Computed values

With ωB97X-D3(BJ), we obtain for gaseous WCl5(NHMe) (name: pentachloro(methylamido)tungsten) an E_ZPE of 1.686 eV.
With ωB97X-D3(BJ), we obtain for gaseous NiCl2(SMe2)⁺ (doublet, cation of: dichloro(dimethyl sulfide)nickel) (remark: a ground state's spin is unsure) an E_ZPE of 2.214 eV.
With ωB97X-D3(BJ), we obtain for gaseous Co(SiH3)(CO) (name: carbonyl(silyl)cobalt) an E_ZPE of 0.863 eV, a smallest harmonic wavenumber of 55 cm^-1 and a maximum harmonic vibrational wavenumber of 2196 cm^-1.
Calculations on gaseous GeMe(OMe)⁻ (doublet, anion of: methoxo(methyl)germanium) with ωB97X-D3(BJ) yield an E_ZPE of 2.066 eV.
With ωB97X-D3(BJ), we obtain for gaseous SOBr2⁻ (doublet, anion of: thionyl bromide) an E_ZPE of 0.127 eV.
With ωB97X-D3(BJ), we obtain for gaseous AlMe2(dmp)⁺ (doublet, cation of: (3-dimethylaminopropyl)dimethylaluminium) an E_ZPE of 6.555 eV.
With ωB97X-D3(BJ), we obtain for gaseous SBr⁺ (triplet, cation of: sulfur monobromide) an E_ZPE of 0.036 eV and a harmonic frequency of 585 cm^-1.
Calculations on gaseous OsH⁺ (quintet, cation of: osmium monohydride) with ωB97X-D3(BJ) yield an E_ZPE of 0.140 eV and a harmonic frequency of 2259 cm^-1.